First-principles data

- the reaction Si2H6* → 2 SiH3* on Mo(110) precovered with 5.3 Cl per nm², 1.12 nm² cell: optB88-vdW//rev-vdW-DF2 (remark: not checked against measurements; an adsorbate has partly split; it may split as it lands; the layer rearranges into a higher form than its reference, and a lower one may exist) reaction energy with each species adsorbed separately -0.51 eV